DFT results

- zinc blende HfN: DFT-r2SCAN (remark: doubtful) average Fermi velocity 7.944 10⁵ m/s
- MgSnN2 (magnesium tin nitride) (#156): MACE-MPA-0 (machine-learned potential) bulk modulus K 116 GPa
- SnAsF (#216), at 1.5 GPa: DFT-PBEsol calculated VBM–CBM gap 0.0 eV
- Mg2CdZnO4 (magnesium cadmium zinc oxide) (#6), +1.6% biaxial strain in the (001) plane: GW (G0W0 from PBE) calculated VBM–CBM gap 2.4 eV
- GeSb2Te4, two-dimensional (2D) nanosheet, +2% uniaxial strain along a shortest lattice vector, other dimensions held: HSE06@PBE calculated Eg^dir 1.142 eV
- MgZn5Te6 (magnesium zinc telluride) (#146): DFT-PBEsol hole effective mass mh* harmonically averaged over directions 0.249 m0
- Si5C3Ge2 (#44): DFT-r2SCAN mean atomic volume 14 Å^3/atom
- ordered Ge0.5Si0.5O2 (#150): HSE06@PBE calculated Eg^dir 5.913 eV